Calculated properties

Calculations on Ti6BN3 (P21/m) with DFT (r2SCAN) yield a formation energy of -1.37 eV per atom. With r²SCAN+rVV10, we obtain for Te5Tl2 (C2/m, no. 12) a bulk modulus of 24 GPa. With r²SCANh, we obtain for Be7Cd16O24Pb (Pm, no. 6) a magnetic moment of 0.00 μB per atom. Calculations on B2CaGa2O7 (110) (Cmcm, no. 63) with DFT (r2SCAN) yield an ionization energy of 6.82 eV. With DFT (r2SCAN), we obtain for Cu3La3Pd2 (P-62m, no. 189) a magnetic moment of 0.00 μB per atom. Calculations on an interstitial Cl atom (Cl_i) in FeGeSi30 (P1, no. 1) with r²SCAN, against HSE06's band edges yield a defect's donor level, below the conduction-band bottom of 0.76 eV and a defect's deepest level, from the nearer band edge of 0.47 eV. Calculations on N4YZr4 (100) (I4/m, no. 87) with r²SCAN+rVV10 yield a surface energy of 2.12 J/m². Calculations on Pt5Zn6 (101) (Immm, no. 71) with DFT (r2SCAN) yield a surface energy of 1.43 J/m². With DFT (r2SCAN), we obtain for Ti3SbN (Cmcm) a volume of 14.8 Å³ per atom. With DFT (r2SCAN), we obtain for the (001) surface of La2O2(O2) (C2/m) a surface energy of 0.83 J/m². With r²SCAN+rVV10, we obtain for Sc3Zr2Sb3 (P63/mcm) a density of 6.26 g/cm³, an energy above competing phases of -5 meV/atom, a cohesive energy of 5.07 eV/atom and a states at Fermi level of 0.47 per eV per atom. With a fit to the RPA's screening (on r²SCAN's bands), we obtain for CuGaMg2Se4 (I-42m, no. 121) an inverse range of the screening of 1.18 Å⁻¹.